the dication [Sn(NH₃)₄]²⁺ in water (distorted seesaw, singlet) was studied in B3LYP-D4/C-PCM with no outer waters, where its shortest bond length from Sn to ammonia equals 2.319 Å and its longest bond length from Sn to ammonia equals 2.490 Å.